Within DFT (PBEsol), the band of the Si-O stretch of OH bonded to Si (2 modes per cell) at the reacting site after the step O-HfI3* + NH3 → O-HfI2(NH2)* + HI (earlier: HfI4 binds at O-H and loses I as HI) on α-cristobalite SiO$_2$(101) surface with 4.9 single silanol groups per nm² (A$_{cell}$ = 1.6 nm²) (remark: not checked against measurements; another conformer than in r2SCAN+rVV10; the product may have lower forms) is found to have an infrared intensity (per cell, field normal to the surface) of 28 km/mol.
Within rev-vdW-DF2, the band of the Si-H stretch of SiH bonded to Ge and two Si (one mode per cell) at the reacting site after the step SiH2* → SiH* + H* (bridging neighbouring atoms of two dimers in one row (Ge and Ge)) on otherwise clean Si(001)-2×1 (2.4 nm² cell) (remark: not checked against measurements; the product may have lower forms) is found to have an infrared intensity (per cell, field normal to the surface) of 11 km/mol.
The band of the In-O stretch of OH bonded to In and Zn (mixed with the Al-O stretch of O bonded to Al, Ga and In; Ga-O stretch of O bonded to Al, Ga and In; 2 modes per cell) at the reacting site after the step O-H* + O-AlMe2* → (O)2AlMe* + CH4 (earlier: AlMe3 monomer binds at O-H and loses Me as CH4) on a-InGaZnO$_4$ with 6.9 surface OH sites per nm² (A$_{cell}$ = 1.2 nm²) was studied in DFT (PBEsol) (remark: not checked against measurements; one small patch, and a learned potential made the glass; another conformer than in r2SCAN+rVV10; the product may have lower forms), where its infrared intensity (per cell, field normal to the surface) equals 28 km/mol.